Computed values

1. W2Te3S (#160): r2SCAN+rVV10 average volume per atom 24.1 A^3/atom